Nb(CH₃O)₅/NbSi₂(101̄2) (Si-terminated) / rev-vdW-DF2 / shortest Nb–Si bond length between adsorbate and surface 2.75 angstrom / d_min(Nb_ads-Nb_surf) 3.09 angstrom / shortest O–Si bond length between adsorbate and surface 1.74 angstrom / shortest O–Nb bond length between adsorbate and surface 2.19 angstrom / largest Nb-O bond length inside the adsorbate 2.42 angstrom / largest C-O bond length inside the adsorbate 1.46 angstrom